DFT results

Within hybrid DFT (HSE06), a Cl-for-O substitution paired with F at an interstitial site (Cl_O–F_i) in monoclinic O2Zr (charge -1, spin 1/2, on the O site with 3 Zr at a mean 2.09 Å, about C1 symmetry, nucleus: O with 4 Zr at 2.13 to 2.23 Å, 2.17 Å from the atom with the most spin) is found to have a ¹⁷O HFC principal value A_ii (lowest in magnitude) of 3.12 MHz, a ¹⁷O A-tensor eigenvalue of intermediate magnitude of 4.71 MHz, a principal component of A(¹⁷O) with the largest absolute value of -5.07 MHz and a core-polarization contribution to the ¹⁷O isotropic hyperfine coupling constant of 0.69 MHz.
Within RPBE on rescaled rev-vdW-DF2 geometries, interstitial fluorine just below the Ni/Si-terminated (010) surface of NiSi (b shortest, c longest (b < a < c), F layer of 5.2 nm⁻², 3 per cell, least tightly bound atom in the most stable site between 2.15 and 4.3 Å below the surface, with the others still on the surface) (remark: the same calculation in rev-vdW-DF2 missed its lab check on pure metals) is found to have an energy relative to the adsorbed state F* of 4.29 eV.